When Fe on Mg's site in MgO [Fm-3m] (charge +2, spin 2, about D4h symmetry, nucleus: Mg with 6 O at 2.06 to 2.16 Å, 4.25 Å from the atom with the most spin, mean of 2 alike) is calculated with r2SCAN on HSE06 geometries (remark: the isotropic part lacks core polarization), the ²⁵Mg Fermi contact term a_iso is -0.48 MHz and the axial component b of the ²⁵Mg hyperfine tensor (A∥ = A_iso + 2b) is -0.14 MHz.